Simulation summary

pristine Rh(111) surface, reaction MoO2Cl* → MoO2* + Cl* (further dissociation; following MoO2Cl2 → MoO2Cl* + Cl*; the grafted Mo is bonded to three Rh of the surface), in-plane supercell area 0.99 nm²; r²SCAN+rVV10 (remark: not checked against measurements; r2SCAN+rVV10's magnetism here may be an artefact); activation energy: 0.54 eV; reverse activation barrier Ea(rev): 0.05 eV
surface step AlCl₂* + CoCl₂* → AlCl₃* + CoCl* on the Al/Co-terminated (110) face of CoAl; harmonic transition-state theory on rev-vdW-DF2 (remark: this method missed its lab check on barriers; the program warned about an electronic state; only an estimate, as no saddle converged); lg(kf/s⁻¹) at 200 °C, site-normalised, unit coverages: 11.1; lg(kf/s⁻¹) at 300 °C, site-normalised, unit coverages: 11.4; lg(kf/s⁻¹) at 400 °C, site-normalised, unit coverages: 11.6; log10(k_rev/s⁻¹) at 300 °C, per site at unit coverages: 9.7
gaseous Ti(C5Me5)(OMe)3, name: trimethoxo(pentamethylcyclopentadienyl)titanium; ωB97M-V//ωB97X-D3(BJ) (remark: not checked against measurements); IP_vert: 7.76 eV; adiabatic ionization energy: 7.06 eV; EA_ad: 0.57 eV; VDE of the anion: 1.11 eV
a-InGaZnO₄ at a low density of 5.53 g/cm³, O atom (of a hydroxyl; neighbours Zn at 2.09 Å (which has 4 O), Ga at 2.11 Å (5 O), In at 2.15 Å (5 O); H at 0.993 Å; 0.99 Å from the defect) at interstitial H (charge +1; as a hydroxyl; nearest metals Zn at 2.5 Å, In at 2.6 Å, Zn at 2.6 Å, Ga at 2.7 Å and Zn at 2.9 Å), 1 eV broadening, energies calibrated against the measured ZnO peak; r²SCAN with a full core hole (remark: such values missed their lab check; a learned potential made the glass; the structure isn't a minimum in HSE06; includes a lasting rearrangement of the glass); leading-edge position of the O K-edge XAS at σ_abs = 0.25 Mb: 533.40 eV; normalized first moment of the O K-edge XAS spectrum over 528–548 eV: 539.55 eV; energy of the 1st of 3 peaks in the oxygen K-edge X-ray absorption spectrum: 534.7 eV; energy of the 2nd of 3 peaks in the O K-edge XANES: 538.1 eV; energy of the 3rd of 3 peaks in the O K-edge XAS spectrum: 541.4 eV
amorphous In-Ga-Zn-O (In:Ga:Zn = 10:1:1), O atom (of a hydroxyl; neighbours In at 2.07 Å (which has 6 O), In at 2.26 Å (6 O); H at 0.984 Å; 0.98 Å from the defect) at interstitial H (charge +1; as a hydroxyl; nearest metals Ga at 2.4 Å, In at 2.6 Å, In at 2.9 Å, In at 3.1 Å and In at 3.3 Å); DFT (r2SCAN) (remark: not checked against measurements; a learned potential made the glass; includes a lasting rearrangement of the glass; without the cell's charged background, about 0.2 eV higher per unit of positive charge; with the core hole its sign may differ); initial-state O 1s core-level shift (CLS) from the mean O binding energy in the defect-free film: 0.46 eV; O 1s binding energy shift in the initial-state approximation, relative to the same atom without the defect: 0.62 eV
the aqueous cleavage of the Hf-O bond of Hf(OH)3-OAl(OH)2(H2O) (a cluster model of doped or mixed HfO2) by HF2⁻, 3 further explicit waters, etchant at 1 mol/L, a path on which the metal first binds the new group; r²SCAN-D4/SMD//B3LYP-D4 (remark: this method missed its lab check; includes the metal's uptake of water; the metal may hold too few waters; forms with a further bridge, which can be much lower, were left out); Gibbs free energy change from the separated reactants to the product complex at 25 °C: -132.4 kJ mol⁻¹
GaN (P63mc), Mg on Ga's site at the threading screw (c-type) dislocation, Burgers vector [0001], line along [0001], lowest core structure found, one defect per 10.4 Å of line; HSE06 on r²SCAN geometries (remark: not checked against measurements); equilibrium charge state q at the dislocation core for EF = E_VBM + Eg/2: 0.00 e; ground-state charge of the defect in bulk material away from the dislocation, EF at the middle of the band gap: -1 e; core-site defect level (+1/0) above bulk Ev: 1.39 eV; core-site defect level (0/-1) above bulk Ev: 1.71 eV; (0/-1) transition level above the bulk valence band maximum for the defect in bulk material: 0.11 eV
p(2×2)-O/Ir(111) (0.25 ML, fcc hollow), Cl atom (in Cl3Si; bonded to Si; one of 2 alike) of reacted Si2Cl6 (split into Cl2Si (on Ir and O), Cl3OSi (with O from the slab, on Ir) and Cl (on Ir)), adsorbate coverage of 0.98 per nm²; PBEsol ΔSCF on r²SCAN+rVV10 geometries (remark: not checked against measurements; other products may be lower; a charge-transfer final state, so the main line may lie higher); BE(Cl 2p3/2) + Φ(adsorbate-free surface) − BE(Cl 2p3/2, Cl bonded to Si in Si₂Cl₆ gas): -0.72 eV
aqueous [Fe(NO2)(H2O)5]²⁺, pentagonal bipyramidal, sextet, ligand bound by 2 O; ligand, in any protonation state: nitrite; B3LYP-D4/C-PCM with 12 explicit outer waters; average Fe–O(ligand) bond length: 2.284 Å; d_avg(Fe–OH₂): 2.069 Å; hydrogen-bond number NHB (donor: solute, acceptor: outer waters): 9; number of HOH···solute hydrogen bonds from the outer waters: 1
the gas-phase reaction Hf(CH3)2Cp2 + Si(OH)(OSiH3)3 → Hf(OSi(OSiH3)3)(CH3)2Cp + CpH, second reactant: a molecular model of a lone silanol; surface modeled: silica; PBE0-D3(BJ)//ωB97X-D3(BJ) (remark: not checked against measurements); 298 K reaction enthalpy: -16.1 kJ mol⁻¹
Cu₂O(100) with a bridging OH density of 5.6 nm⁻², as a model of the native oxide on Cu, reaction Ru(acac)2(CO)2 → Ru(acac)(CO)2* + acac* (Ru(acac)2(CO)2 = bis(acetylacetonato)dicarbonylruthenium), in-plane cell area 1.43 nm²; r²SCAN+rVV10 (remark: this method missed its lab check on barriers; a lower path may exist); activation barrier from the adsorbed state: 1.20 eV; TS energy relative to separated reactants: 0.07 eV
hexafluoroacetylacetone (enol) adsorbed on bare C54-TiSi2(001), adsorbed without dissociation, 0.64/nm²; rev-vdW-DF2 (remark: the thin slab distorts; the surface is metastable, as it has a lower form); shortest bond from adsorbate O to surface Ti: 1.92 Å
hydrogenated amorphous silicon carbonitride (SiCN:H) with 39% H (modelled as Si36N22C28H54), reaction Si-C + HBr → Si-Br + H-C of one molecule with one Si-C bond, at one 1.89 Å bond picked for a low transition state, with the attacked Si bonded to 1 H, 2 N and 1 C, and the leaving C to 1 H and 3 Si at angles of 99°, 112° and 124° to the bond; r²SCAN+rVV10 (remark: the glass is a bond-switching model; the highest of 2 saddles); ZPE correction to the TS energy (relative to the gas-phase molecule and the empty glass): -0.05 eV
diamond cubic Si, (Hᵢ–Oᵢ) defect complex, net magnetization 0 μB (q = +1), 1 μB (q = 0); hybrid DFT (HSE06) (remark: one charge is never the lowest (negative U); from an extrapolated curve; such barriers missed their lab check, and real ones can be far lower); classical electron trapping barrier from configuration-coordinate potential energy curves, defect charge +1 before capture: 0.12 eV; hole capture barrier Eb (classical, CCD, initial charge state q = 0): 1.13 eV
alpha-quartz SiO2 (P3221), N on O's site next to N on O's site, charge -1, spin 1/2, about C1 symmetry, nucleus: Si with 2 N at 1.64 to 1.67 Å and 2 O at 1.65 Å, 1.67 Å from the atom with the most spin; hybrid DFT (HSE06) (remark: HSE06, which gave the structure, may spread the hole too far); N↑ − N↓ in the atom's Voronoi cell: -0.018 electrons; atomic s spin population ρs (PAW sphere): -0.005 electrons; l = 1 component of the spin population in the atom's PAW sphere: -0.014 electrons; integrated d spin density inside the atomic PAW sphere: 0.004 electrons
gas-phase dissociative ionization e⁻ + GeMe2(OMe) → GeMe(OMe)⁺ + CH3 + 2 e⁻; ωB97M-V//ωB97X-D3(BJ) (remark: not checked against measurements); thermodynamic threshold (T = 0 K): 9.73 eV
a shorted capacitor of tetragonal (P4mm) KNbO3 (001) between Pd(001) electrodes, 17 cation planes thick, ending in NbO2, fcc Pd strained to fit the film, abrupt single-domain model; TASK on r²SCAN+rVV10 geometries (remark: the same calculation in r2SCAN+rVV10 missed its lab check; sensitive to the k-mesh; carriers spilled into the film in r2SCAN+rVV10, so barriers and fields reflect a pinned band edge, not the interface; includes any change in the interface's bonding); change in the interfacial barrier EC − EF on ferroelectric switching (P away from minus toward the electrode): 0.46 eV
gas-phase reaction Rh(MeCp)(C2H4)2 → Rh(C2H4)2 + MeCp; PBE0-D3(BJ) (remark: not checked against measurements); BDE at 298 K: 323.3 kJ mol⁻¹; ΔS_rxn at 298 K and 1 bar: 208 J/(mol K)
pristine Ru(0001), reaction HfCl4 → HfCl4* (between the inhibitors) at a full inhibitor layer of ethanol (bound by EtOH → C2H5O* + ½ H2; 5.7 per nm²), in-plane cell area 1.57 nm²; optB88-vdW//r²SCAN+rVV10 (remark: not checked against measurements; the inhibitors move aside, over an unknown barrier); ΔE, separated reactants → adsorbed products: -1.71 eV
the reaction 2 Al3Ta(s) + Ta(CH3O)5(g) → 5/3 Al2O3(s) + 2/3 Al4C3(s) + 3 TaC(s) + 15/2 H2(g); optB88-vdW//rev-vdW-DF2 (remark: this method missed its lab check, putting depositions too far uphill); electronic energy of reaction: -15.02 eV; Gibbs reaction energy at 200 °C, all gases at 1 bar each: -19.25 eV; Gibbs reaction energy at 300 °C, all gases at 1 bar each: -19.78 eV; Gibbs reaction energy at 400 °C, all gases at 1 bar each: -20.33 eV
gas-phase dissociative electron attachment e⁻ + MoO2Et → MoO2⁻ + C2H5; ωB97M-V//ωB97X-D3(BJ) (remark: not checked against measurements); thermodynamic threshold (T = 0 K): 1.01 eV
C11b CuZr₂, crystal structure from r2SCAN; LAK (remark: the lattice has imaginary phonons at 295 K in one or more functionals); resistivity–mean free path product for transport along a, constant-λ approximation: 14.7 ×10⁻¹⁶ Ω m²; c-axis ρ₀λ figure of merit in the constant-mean-free-path approximation: 25.5 ×10⁻¹⁶ Ω m²; ρλ product (constant mean free path, from the direction-averaged conductivity): 17.1 ×10⁻¹⁶ Ω m²
gadolinium-doped wurtzite Al₀.₈₃Sc₀.₁₇N (2.08% of cation sites), 0 GPa, one Al₃₉Sc₈GdN₄₈ quasirandom supercell, lowest of the unconstrained ferroelectric switching paths found, 48 formula units; HSE06 on r²SCAN+rVV10 geometries (remark: not checked against measurements); ΔEsw (switching barrier): 73.1 meV per formula unit
anatase TiO2 with 2 Ga for Ti and 1 O vacancy in 12 formula units, lowest arrangement found, stress-free, space group C2/m, the ideal anatase cell's axes a ≤ b; DFT (LDA) (remark: the same calculation in r2SCAN+rVV10 missed its lab check); soft-mode wavenumber along a: 272 cm-1; soft-mode wavenumber along b: 114 cm-1; soft phonon frequency for polarization along c: 317 cm-1; Δε_soft/ε_ion along a: 0.43; soft-mode fraction of the ionic dielectric constant along b: 0.12; soft-mode fraction of the ionic dielectric constant along c: 0.20
amorphous In-Ga-Zn-O (In:Ga:Zn = 3:1:1), Ga atom (bonded to 4 O at 1.78 to 1.96 Å), defect-free quenched configuration #3; LAK on r²SCAN geometries (remark: such values missed their lab check; a learned potential made the glass); gallium-71 quadrupolar coupling C_Q: 24.3 MHz
monoclinic HfO2 (P21/c), S on O's site, on the O site with 3 Hf neighbours at a mean 2.08 Å, net spin 0 μB at charge +4 and 1 μB at charge +3, in a metastable form at charge +3; DFT (r2SCAN) (remark: it has rearranged away from the named sites; the same atoms are lower as another defect; one charge is never the lowest (negative U); such energies were too low in their lab check); photon energy of vertical emission on electron capture at charge +4, if radiative: 1.58 eV
(Mg, Ta) co-doped SrTiO₃ perovskite (1 Mg and 2 Ta on Ti sites per 4 f.u.), lowest-energy config. found, stress = 0, SG P1, pseudocubic a ≤ b ≤ c; DFT (PBEsol) (remark: the same calculation in PBEsol on the r2SCAN+rVV10 structure missed its lab check); a-axis high-frequency permittivity ε∞: 4.97; bb component of the electronic dielectric tensor: 4.97; ε∞ (E ∥ c): 5.00
SiH transfer from adsorbed cyclo[CH(SiH)CHCHCHCH] to the Si-terminated (011) surface of MnP-type RhSi (indexed with b < a < c) to leave adsorbed Cp; harmonic transition-state theory on RPBE//rev-vdW-DF2; log10 of the forward rate coefficient in s⁻¹ at 200 °C: 7.3; log10 of the forward rate coefficient in s⁻¹ at 300 °C: 8.3; log10 of the forward rate coefficient in s⁻¹ at 400 °C: 9.1; log10(k_rev/s⁻¹) at 300 °C, per site at unit coverages: 8.4
vacuum-separated ZrO₂ (-111) slab containing 6 cation layers and constructed from the monoclinic structure (space group P21/c), bare, doped with 1 La for Zr and 1 interstitial H per 44 Å² cell, dopants in the second cation layer; r²SCAN+rVV10 (remark: this method missed its lab check); energy change on moving La from the middle of the film to the given site (negative if favorable): -0.074 eV per La
self-trapped holes (a peroxide at charge +2) in amorphous In-Zn oxide (In:Zn = 1:5), on atoms within a few Å of an O site at the top of the valence band, originally bonded to Zn at 1.94 Å, Zn at 1.99 Å, Zn at 2.03 Å, Zn at 2.06 Å; DFT (r2SCAN) (remark: a learned potential made the glass; not checked against measurements, and a related check on crystals missed; one site in one model; includes a lasting rearrangement of the glass; the holes would rather be in the valence band); (+2/0) level's depth below the conduction band minimum: 1.43 eV; (+2/0) level relative to the valence band maximum: -0.39 eV
alpha-Al2O3 (R-3c), H on O's site, charge +1, no free-carrier scattering, 1e20 defects/cm³; HSE06 (partly with r²SCAN force constants) + T-matrix and Boltzmann transport (remark: the same calculation in r2SCAN missed its lab check on dopants that give free carriers); average phonon-defect scattering rate at 2 THz due to the mass difference only: 0.021 ns⁻¹; average phonon-defect scattering rate at 3 THz due to the mass difference only: 0.098 ns⁻¹; average phonon-defect scattering rate at 4 THz due to the mass difference only: 0.29 ns⁻¹; average phonon-defect scattering rate at 6 THz due to the mass difference only: 1.2 ns⁻¹; average phonon-defect scattering rate at 8 THz due to the mass difference only: 2.4 ns⁻¹; average phonon-defect scattering rate at 12 THz due to the mass difference only: 12 ns⁻¹
gaseous SiMe3(NHSiMe3); PBE0-D3(BJ); permanent dipole moment: 0.47 D; highest occupied molecular orbital (HOMO) energy: -6.80 eV; calculated ε_LUMO − ε_HOMO: 6.47 eV; zero-point energy (ZPE): 624.8 kJ mol⁻¹; standard molar entropy S°_m(298 K): 520 J/(mol K); ω of the strongest IR band (harmonic): 947 cm-1